DFT results

## ordered In0.75Ga0.25Se [R3m], neutral Ga vacancy, supercell size: 32 atoms
r2SCAN+D3(BJ) results
remark: doubtful
net spin magnetization integrated over the cell: 1 μ_B

## Ga7AlTe2Se6 [P3m1], Cd substituting for Ga (site 3 of 7), 1 in 28
PBEsol+D3 results
remark: doubtful
net spin magnetization integrated over the cell: 0.174 μ_B
largest single-site spin moment (m_max): 0.011 μ_B

## scheelite-type barium tungsten oxide [I41/a], Ag substituting for W, on 1 of 8 sublattice sites
TASK results
net spin magnetization integrated over the cell: 3 μ_B

## strontium orthogermanate (Sr2GeO4) [P21/c], Ga substituting for Ge, on 1 of 4 sublattice sites
TM results
net spin magnetization integrated over the cell: 1 μ_B
largest single-site spin moment (m_max): 0.499 μ_B

## ordered GaAs0.625Sb0.375 [Pmm2], neutral antisite As on the Ga sublattice (site 1 of 6), supercell size: 32 atoms
AM05 results
net spin magnetization integrated over the cell: 0.001 μ_B
largest single-site spin moment (m_max): 0.000 μ_B

## cupric selenate (CuSeO4) [P-1], N substituting for O (site 2 of 4), on 1 of 24 sublattice sites
r2SCAN+D4 results
net spin magnetization integrated over the cell: 5 μ_B
largest single-site spin moment (m_max): 0.703 μ_B

## KAgCl3 [C2/c], neutral Ag interstitial, 30-atom cell
r2SCAN+D3(BJ)-ATM results
remark: doubtful
net spin magnetization integrated over the cell: 1 μ_B

## K2PbHgCl6 [R3], Sr substituting for K (site 2 of 2), on 1 of 6 sublattice sites
LDA results
remark: doubtful: the moment doesn't fit the electron count, so bands are partly filled on this k-mesh
net spin magnetization integrated over the cell: 0.770 μ_B
largest single-site spin moment (m_max): 0.356 μ_B

## LiCNS [Pnma], neutral Li vacancy, 32-atom cell
mBEEF results
remark: doubtful: the moment doesn't fit the electron count, so bands are partly filled on this k-mesh
net spin magnetization integrated over the cell: 0.588 μ_B
largest single-site spin moment (m_max): 0.157 μ_B

## AgGaSe2 [P-4m2], neutral Ag-on-Se antisite, 32-atom cell
r2SCAN results
remark: doubtful: the moment doesn't fit the electron count, so bands are partly filled on this k-mesh
net spin magnetization integrated over the cell: 0.778 μ_B
largest single-site spin moment (m_max): 0.092 μ_B

## K4AuCuAs2 [C2/m], Hg substituting for Au, on 1 of 4 sublattice sites
r2SCAN+D3(BJ) results
remark: doubtful: the moment doesn't fit the electron count, so bands are partly filled on this k-mesh
net spin magnetization integrated over the cell: 0.750 μ_B
largest single-site spin moment (m_max): 0.072 μ_B

## yttrium vanadate (YVO4) [I41/amd], As substituting for O, on 1 of 24 sublattice sites
r2SCAN results
net spin magnetization integrated over the cell: 1.003 μ_B
largest single-site spin moment (m_max): 0.362 μ_B

## Mg2BiPO6 [Cmcm], Si substituting for Bi, on 1 of 4 sublattice sites
MS-PBEl results
net spin magnetization integrated over the cell: 1 μ_B
largest single-site spin moment (m_max): 0.277 μ_B

## ordered K0.5Na0.5MgBi [P4mm], neutral antisite Mg on the Na sublattice, supercell size: 24 atoms
TPSS results
remark: doubtful
net spin magnetization integrated over the cell: 0.119 μ_B
largest single-site spin moment (m_max): 0.012 μ_B

## MgSc2HfO6 [R3], neutral antisite Sc on the Hf sublattice, supercell size: 40 atoms
PBEsol results
net spin magnetization integrated over the cell: 0.998 μ_B
largest single-site spin moment (m_max): 0.099 μ_B

## Ba3NiO4 [R-3c], Re substituting for Ni, on 1 of 4 sublattice sites
r2SCAN results
net spin magnetization integrated over the cell: 7 μ_B
largest single-site spin moment (m_max): 1.305 μ_B

## Cr2Ag2SbS6 [C2/m], vanadium substituting for Cr, on 1 of 6 sublattice sites
PBEsol results
net spin magnetization integrated over the cell: 14 μ_B
largest single-site spin moment (m_max): 2.523 μ_B

## ZrNbO4F [P2221], N substituting for O (next to 1 Nb), on 1 of 16 sublattice sites
optPBE-vdW results
net spin magnetization integrated over the cell: 0.999 μ_B
largest single-site spin moment (m_max): 0.508 μ_B

## CaPbTi2O6 [Amm2], neutral Ti interstitial, supercell size: 40 atoms
HSE06 results
remark: doubtful
net spin magnetization integrated over the cell: 0.000 μ_B

## V2O5 [P-1], Lu substituting for V (5-fold site), 1 in 8
rVV10 results
remark: doubtful
net spin magnetization integrated over the cell: 2 μ_B

## ordered Cd0.75Zn0.25Se0.25Te0.75 [Pmm2], Ga substituting for Cd (next to 1 Se and 3 Te), on 1 of 12 sublattice sites
r2SCAN results
remark: doubtful
net spin magnetization integrated over the cell: 0.500 μ_B
largest single-site spin moment (m_max): 0.116 μ_B

## NaAuI4O12 [P1], Zr substituting for I (site 2 of 4), on 1 of 8 sublattice sites
r2SCAN results
net spin magnetization integrated over the cell: 1 μ_B
largest single-site spin moment (m_max): 0.283 μ_B

## Hf4TiV2N7 [R3m], Zr substituting for Hf (site 4 of 4), x_Zr = 8.33%
PBEsol results
remark: doubtful: the cells may be in different spin or electronic states, so their differences needn't come from the stated change
net spin magnetization integrated over the cell: 0.361 μ_B

## RbMnO2 [P-1], neutral Rb vacancy (7-fold site), supercell size: 24 atoms
LDA+U results
remark: not the ground state
net spin magnetization integrated over the cell: 23 μ_B
largest single-site spin moment (m_max): 3.787 μ_B